Simulation summary

## tetragonal InGaN₂ [I4̄2d, No. 122]
r2SCAN + spin-orbit coupling results
remark: The undoped crystal's own electrons and holes change the coefficient by 10 μV/K or more up to 10¹⁹ per cm³ at 900 K, and the second set's often at heavier doping and lower temperature too. Those values hang on the gap, and on giving electrons and holes the same relaxation time. r2SCAN usually makes a gap too narrow. HSE06 gives these bands a gap of 1.50 eV
undoped electrical conductivity over relaxation time at 600 K: 0.0033 ×10¹⁸ per Ω m s
undoped electrical conductivity over relaxation time at 900 K: 0.076 ×10¹⁸ per Ω m s

## orthorhombic HfGeS₄ [Cmc2₁, No. 36]
r2SCAN+rVV10 and r2SCAN results
remark: signs depend on the cell's orientation
piezoelectric modulus d15: 4.0 pC/N
piezoelectric modulus d24: 3.8 pC/N
piezoelectric modulus d31: -0.9 pC/N
piezoelectric modulus d32: 1.3 pC/N
piezoelectric modulus d33: 0.0 pC/N